First-principles data

C2H4_ad → 2 CH2_ad on Co(0001) / harmonic transition-state theory on rev-vdW-DF2 (remark: this method missed its lab check on barriers) / log10 of the forward rate constant in s⁻¹ (200 °C): 4.0 / log10 of the forward rate constant in s⁻¹ (300 °C): 5.6 / log10 of the forward rate constant in s⁻¹ (400 °C): 6.7 / log10 of the backward rate constant in s⁻¹ (300 °C, per site at unit coverages): 8.3 / log10 of the reaction probability per collision from the gas (300 °C): -1.1
elementary step SiF2* + * → SiF* + F* on Ir(111) / harmonic transition-state theory on r²SCAN+rVV10//rev-vdW-DF2 (remark: the same calculation in rev-vdW-DF2 missed its lab check on barriers) / log10 of the forward rate constant in s⁻¹ (200 °C): -1.2 / log10 of the forward rate constant in s⁻¹ (300 °C): 1.2 / log10 of the forward rate constant in s⁻¹ (400 °C): 2.9 / log10 of the backward rate constant in s⁻¹ (300 °C, per site at unit coverages): 11.3 / log10 of the reaction probability per collision from the gas (300 °C): 0.0
elementary step CH2NC* + * → CHNC* + H* on Rh(111) / harmonic transition-state theory on RPBE//rev-vdW-DF2 / log10 of the forward rate constant in s⁻¹ (200 °C): 2.0 / log10 of the forward rate constant in s⁻¹ (300 °C): 3.7 / log10 of the forward rate constant in s⁻¹ (400 °C): 4.9 / log10 of the backward rate constant in s⁻¹ (300 °C, per site at unit coverages): 8.2
scission of surface-bound Mo(CO)2(NO) into surface-bound Mo(CO)(NO) and CO on Mo(110) / harmonic transition-state theory on optB88-vdW//rev-vdW-DF2 (remark: the same calculation in rev-vdW-DF2 missed its lab check on barriers; the barrier may be far too high, as the path may not begin at the reactant's lowest pose) / log10 of the forward rate constant in s⁻¹ (200 °C): 8.1 / log10 of the forward rate constant in s⁻¹ (300 °C): 9.0 / log10 of the forward rate constant in s⁻¹ (400 °C): 9.6 / log10 of the backward rate constant in s⁻¹ (300 °C, per site at unit coverages): 8.5
C2H6_ads → C2H5_ads + H_ads on aluminum-terminated Al3Ti(110) / harmonic transition-state theory on r²SCAN+rVV10//rev-vdW-DF2 (remark: the same calculation in rev-vdW-DF2 missed its lab check on barriers) / log10 of the forward rate constant in s⁻¹ (200 °C): -4.3 / log10 of the forward rate constant in s⁻¹ (300 °C): -1.6 / log10 of the forward rate constant in s⁻¹ (400 °C): 0.3 / log10 of the backward rate constant in s⁻¹ (300 °C, per site at unit coverages): 4.0 / log10 of the reaction probability per collision from the gas (300 °C): -13.8
reaction Al(EtCp)I* → Al(EtCp)* + I* on Al/Co-terminated CoAl(110) / harmonic transition-state theory on r²SCAN+rVV10//rev-vdW-DF2 (remark: the same calculation in rev-vdW-DF2 missed its lab check on barriers; an earlier saddle may be higher; the slab's lower magnetic state isn't used) / log10 of the forward rate constant in s⁻¹ (200 °C): 5.6 / log10 of the forward rate constant in s⁻¹ (300 °C): 6.7 / log10 of the forward rate constant in s⁻¹ (400 °C): 7.5 / log10 of the backward rate constant in s⁻¹ (300 °C, per site at unit coverages): 2.4
the reaction SiN(CH3)2* → N(CH3)2* + Si* on Si-terminated NiSi2(111) / harmonic transition-state theory on r²SCAN+rVV10//rev-vdW-DF2 (remark: the same calculation in rev-vdW-DF2 missed its lab check on barriers) / log10 of the forward rate constant in s⁻¹ (200 °C): 5.1 / log10 of the forward rate constant in s⁻¹ (300 °C): 6.6 / log10 of the forward rate constant in s⁻¹ (400 °C): 7.6 / log10 of the backward rate constant in s⁻¹ (300 °C, per site at unit coverages): 4.8
reaction SiBr* + H* → HBr* + Si* on Si-terminated TiSi(210) (axes b < c < a) / harmonic transition-state theory on optB88-vdW//rev-vdW-DF2 (remark: the same calculation in rev-vdW-DF2 missed its lab check on barriers; only an estimate, as no saddle converged) / log10 of the forward rate constant in s⁻¹ (200 °C, per site at unit coverages): 1.0 / log10 of the forward rate constant in s⁻¹ (300 °C, per site at unit coverages): 3.3 / log10 of the forward rate constant in s⁻¹ (400 °C, per site at unit coverages): 4.9 / log10 of the backward rate constant in s⁻¹ (300 °C, per site at unit coverages): 11.8